Compound & Symmetry & Method & Bulk modulus at 300 K (Reuss average, r2SCAN+U) [GPa] & experimental value \\
\hline
CaWO$_4$ & I4$_1$/a, #88 & r2SCAN+U, Reuss's bound at 300 K & 79.3 & bulk modulus = 80.54 GPa (tetragonal, 293 K, Hill average of measured adiabatic single-crystal elastic constants) \\
MnSiF6 & R-3 & r2SCAN+U, Reuss's bound at 300 K & 18.6 & - \\